Relaxed structures from a DFT study of the gas-phase insertion BBr3 + SiHCl → BBr2SiHBrCl

They can include metastable forms and fragments. Learned potentials proposed many of the starting structures.

A free molecule (1 B, 3 Br, 1 Cl, 1 H and 1 Si atoms, singlet), relaxed in ωB97X-D3(BJ):
7
pbc="F F F"
Cl 1.639 1.531 -1.048
Si 0.854 -0.074 -0.063
H 1.476 -1.3 -0.598
Br 1.335 0.064 2.088
B -1.146 -0.062 -0.135
Br -2.055 -1.718 -0.006
Br -2.103 1.558 -0.238

The reactants' complex (1 B, 3 Br, 1 Cl, 1 H and 1 Si atoms, singlet), relaxed in ωB97X-D3(BJ):
7
pbc="F F F"
Br -0.968 1.515 -0.434
B 0.375 -0.066 -0.733
Br -0.517 -1.617 -1.468
Br 2.003 0.582 -1.571
Si -0.066 0.669 1.667
H 0.7 -0.35 0.479
Cl -1.528 -0.733 2.061
